Simulation summary

formula & symmetry & case & theory & remark & net spin moment of the cell [μB] & largest spin moment on one atom [μB] \\
\hline
AgI & F-43m & Co substituting for Ag, 1 in 16 & r2SCAN & doubtful: the moment doesn't fit the electron count, so bands are partly filled on this k-mesh & 2.25 & 2.064 \\